DFT results

Q: What does SevenNet-0 (machine-learned potential) give for Mg3ZnO4 (space group P-6m2)?
A: The formation energy from the elements is -2.36 eV/atom.